PBEsol gives Ga3AlN4 [P3m1] a formation energy of -0.80 eV/atom.